Simulation summary

When rhombohedral MgTaI₄ (space group R3̄m) is calculated with rVV10, the formation energy is -0.74 eV/atom.